Simulation summary

compound, system, method, remark, germanium–hydrogen distance across the broken bond in the product [angstrom], Mayer's bond order for the ruptured germanium-hydrogen bond in the reaction product, Ru-Ge distance in the product (new bond) [angstrom], MBO of the newly formed Ru–Ge bond in the product, Ru-H distance in the product (new bond) [angstrom], MBO of the newly formed Ru–H bond in the product
gas-phase oxidative addition Ru(chd)(CO)2 + GeH4 → RuH(GeH3)(chd)(CO)2, "chd: 1,3-cyclohexadiene", ωB97X-D3(BJ), "a species has a lower, rearranged form", 2.06, 0.22, 2.48, 0.72, 1.63, 0.65